According to r2SCAN+rVV10, LiRhIn4 in I4/mcm has a crystallographic density D_x of 7.72 g/cm3, a formation energy ΔE_cp relative to the most competing phases of 41 meV atom⁻¹, a cohesive energy (E_coh) of 3.34 eV atom⁻¹ and a total density of states (TDOS) at E_F of 0.41 per eV per atom. At the r2SCAN level, La2Ir2In in C2/c shows a crystallographic density D_x of 10.82 g/cm3, a formation energy ΔE_cp relative to the most competing phases of 0 meV atom⁻¹, a cohesive energy (E_coh) of 5.69 eV atom⁻¹ and a total density of states (TDOS) at E_F of 0.58 per eV per atom. According to r2SCAN+rVV10, Ca3Se2Cl2 in R-3m has a crystallographic density D_x of 3.15 g/cm3, a formation energy ΔE_cp relative to the most competing phases of 14 meV atom⁻¹ and a cohesive energy (E_coh) of 4.62 eV atom⁻¹. According to r2SCAN+rVV10, beta-TaON in P21/c has a crystallographic density D_x of 11.02 g/cm3, a formation energy ΔE_cp relative to the most competing phases of -81 meV atom⁻¹ and a cohesive energy (E_coh) of 7.57 eV atom⁻¹. At the r2SCAN+rVV10 level, YZr4N4 in Cm shows a crystallographic density D_x of 6.77 g/cm3, a cohesive energy (E_coh) of 7.06 eV atom⁻¹ and a total density of states (TDOS) at E_F of 0.341 per eV per atom. At the r2SCAN level, Mn2ZnN in P21/m shows a crystallographic density D_x of 6.67 g/cm3, a formation energy ΔE_cp relative to the most competing phases of 18 meV atom⁻¹, a cohesive energy (E_coh) of 3.57 eV atom⁻¹ and a total density of states (TDOS) at E_F of 0.30 per eV per atom. According to r2SCAN+rVV10, δ′-Ti2N (NM calculation) has a crystallographic density D_x of 4.86 g/cm3, a cohesive energy (E_coh) of 6.37 eV atom⁻¹ and a total density of states (TDOS) at E_F of 0.41 per eV per atom. Experimentally, Ti2N (P42/mnm) has a density of 4.91 g/cm³ (X-ray density). At the r2SCAN level, T2-Mo5SiB2 shows a crystallographic density D_x of 8.74 g/cm3, a formation energy ΔE_cp relative to the most competing phases of 1 meV atom⁻¹, a cohesive energy (E_coh) of 6.06 eV atom⁻¹ and a total density of states (TDOS) at E_F of 0.57 per eV per atom. Experimentally, it has a density of 8.8 g/cm³ (T2, tetragonal D8). At the r2SCAN+rVV10 level, O3-NaCoO2 in R-3m shows a crystallographic density D_x of 5.16 g/cm3, a formation energy ΔE_cp relative to the most competing phases of -60 meV atom⁻¹ and a cohesive energy (E_coh) of 4.58 eV atom⁻¹. According to r2SCAN, HfPt3 in Pmmn has a crystallographic density D_x of 19.57 g/cm3, a formation energy ΔE_cp relative to the most competing phases of 86 meV atom⁻¹, a cohesive energy (E_coh) of 6.92 eV atom⁻¹ and a total density of states (TDOS) at E_F of 0.30 per eV per atom. According to r2SCAN, Ti3VC2Sb2 in P3m1 has a crystallographic density D_x of 6.60 g/cm3, a formation energy ΔE_cp relative to the most competing phases of 32 meV atom⁻¹, a cohesive energy (E_coh) of 5.56 eV atom⁻¹ and a total density of states (TDOS) at E_F of 0.43 per eV per atom. At the r2SCAN level, Cu2BeSiTe4 in I-4 shows a crystallographic density D_x of 5.59 g/cm3, a formation energy ΔE_cp relative to the most competing phases of 8 meV atom⁻¹ and a cohesive energy (E_coh) of 3.37 eV atom⁻¹. According to r2SCAN+rVV10, Ge13Sb13OTe32 in P1 (no spin) has a crystallographic density D_x of 6.07 g/cm3, a cohesive energy (E_coh) of 2.97 eV atom⁻¹ and a total density of states (TDOS) at E_F of 0.246 per eV per atom. According to r2SCAN+rVV10, anglesite (PbSO4) in Pnma has a crystallographic density D_x of 6.45 g/cm3, a formation energy ΔE_cp relative to the most competing phases of -124 meV atom⁻¹ and a cohesive energy (E_coh) of 4.54 eV atom⁻¹. In the lab, PbSO4 (Pnma) shows a density of 6.29 g/cm³ (anglesite) and a cohesive energy of 2390.4 kJ/mol (298.15 K, atomisation enthalpy at 298 K). According to r2SCAN, Sc5MgCo4 in P4/mmm has a crystallographic density D_x of 4.67 g/cm3, a formation energy ΔE_cp relative to the most competing phases of 3 meV atom⁻¹, a cohesive energy (E_coh) of 4.35 eV atom⁻¹ and a total density of states (TDOS) at E_F of 0.37 per eV per atom. At the r2SCAN+rVV10 level, K3SiTe3 in C2/m shows a crystallographic density D_x of 3.43 g/cm3, a formation energy ΔE_cp relative to the most competing phases of -83 meV atom⁻¹ and a cohesive energy (E_coh) of 3.13 eV atom⁻¹. Experiment gives K3SiTe3 (C2/m) a density of 3.36 g/cm³ (monoclinic, directly measured). At the r2SCAN level, ZnMoN2 in P63mc shows a crystallographic density D_x of 7.51 g/cm3 and a cohesive energy (E_coh) of 4.58 eV atom⁻¹. According to r2SCAN+rVV10, Zr3Zn5 in Cmcm has a crystallographic density D_x of 7.24 g/cm3, a formation energy ΔE_cp relative to the most competing phases of 48 meV atom⁻¹, a cohesive energy (E_coh) of 3.61 eV atom⁻¹ and a total density of states (TDOS) at E_F of 0.61 per eV per atom. According to r2SCAN+rVV10, defect chalcopyrite CdIn2Se4 in I-4 (NM calculation) has a crystallographic density D_x of 5.46 g/cm3 and a cohesive energy (E_coh) of 3.20 eV atom⁻¹. Experimentally, CdIn2Se4 (β, I-4) has a density of 5.54 g/cm³. According to r2SCAN, KCu2TaSe4 in Ama2 has a crystallographic density D_x of 5.24 g/cm3, a formation energy ΔE_cp relative to the most competing phases of -1 meV atom⁻¹ and a cohesive energy (E_coh) of 4.20 eV atom⁻¹. According to r2SCAN, Gd3N2Se in P-3m1 has a crystallographic density D_x of 8.84 g/cm3, a formation energy ΔE_cp relative to the most competing phases of 19 meV atom⁻¹, a cohesive energy (E_coh) of 5.87 eV atom⁻¹ and a total density of states (TDOS) at E_F of 0.22 per eV per atom. According to r2SCAN, MgGeF6 in R-3 has a crystallographic density D_x of 3.68 g/cm3, a formation energy ΔE_cp relative to the most competing phases of -120 meV atom⁻¹ and a cohesive energy (E_coh) of 4.50 eV atom⁻¹. At the r2SCAN level, Ag2In2GeSe6 in Cc shows a crystallographic density D_x of 5.57 g/cm3, a formation energy ΔE_cp relative to the most competing phases of 10 meV atom⁻¹ and a cohesive energy (E_coh) of 3.16 eV atom⁻¹. At the r2SCAN level, Zr4Zn2N in Fd-3m shows a crystallographic density D_x of 7.03 g/cm3, a formation energy ΔE_cp relative to the most competing phases of 28 meV atom⁻¹, a cohesive energy (E_coh) of 5.14 eV atom⁻¹ and a total density of states (TDOS) at E_F of 0.73 per eV per atom. At the r2SCAN level, Sr4RhO6 in R-3c shows a crystallographic density D_x of 5.64 g/cm3, a formation energy ΔE_cp relative to the most competing phases of -19 meV atom⁻¹ and a cohesive energy (E_coh) of 5.21 eV atom⁻¹. According to r2SCAN, Ba3MoN3 in P63/m has a crystallographic density D_x of 5.31 g/cm3, a formation energy ΔE_cp relative to the most competing phases of 20 meV atom⁻¹, a cohesive energy (E_coh) of 4.64 eV atom⁻¹ and a total density of states (TDOS) at E_F of 0.13 per eV per atom. At the r2SCAN+rVV10 level, Ba2TiS4 in Pnma shows a crystallographic density D_x of 3.92 g/cm3, a formation energy ΔE_cp relative to the most competing phases of -5 meV atom⁻¹ and a cohesive energy (E_coh) of 5.24 eV atom⁻¹. At the r2SCAN level, ThSi2 in I41/amd shows a crystallographic density D_x of 7.78 g/cm3, a formation energy ΔE_cp relative to the most competing phases of 14 meV atom⁻¹, a cohesive energy (E_coh) of 5.70 eV atom⁻¹ and a total density of states (TDOS) at E_F of 0.68 per eV per atom. In experiments on ThSi2 (I41/amd), the density is 7.96 g/cm³ (α). At the r2SCAN+rVV10 level, NaGaGeS4 in I-4 shows a crystallographic density D_x of 3.03 g/cm3 and a cohesive energy (E_coh) of 3.76 eV atom⁻¹. According to r2SCAN+rVV10, BaAgP in P63/mmc has a crystallographic density D_x of 5.95 g/cm3, a formation energy ΔE_cp relative to the most competing phases of -62 meV atom⁻¹ and a cohesive energy (E_coh) of 3.87 eV atom⁻¹. At the PBEsol level, Ta3Ge in P42/n shows a crystallographic density D_x of 15.06 g/cm3, a formation energy ΔE_cp relative to the most competing phases of -31 meV atom⁻¹ and a total density of states (TDOS) at E_F of 0.54 per eV per atom. As measured, Ta3Ge (Fe3P type, I-4) has a density of 14.83 g/cm³ (X-ray density, X-ray powder diffraction). At the r2SCAN level, Ru5ZnSn4 in P4/mmm shows a crystallographic density D_x of 10.96 g/cm3, a formation energy ΔE_cp relative to the most competing phases of 72 meV atom⁻¹, a cohesive energy (E_coh) of 4.66 eV atom⁻¹ and a total density of states (TDOS) at E_F of 0.31 per eV per atom.